We ran DFT (PBEsol) on an individual Ta atom on the (100) surface of Mo and found that its minimum adatom–Mo distance at the TS of the lowest-barrier hop is 2.35 angstrom, its h_TS of the easiest hop (zero at the clean surface's outermost atom) is 1.06 angstrom, its Bader charge at the transition state of the lowest-barrier hop is 0.20 e and its magnitude of the Hirshfeld atomic spin population N↑ − N↓ of the adatom at the easiest hop's saddle point is 0.00 μ_B.